Calculated properties

Q: What does HSE06 hybrid DFT give for CoCuO3 in R-3?
A: The calculated band gap is 0.0 eV.

Q: What does DFT (PBEsol) give for Sc3Zn4Al2 in C2/m?
A: The lowest zone-centre optic mode frequency (negative when imaginary) is 63.16 cm-1.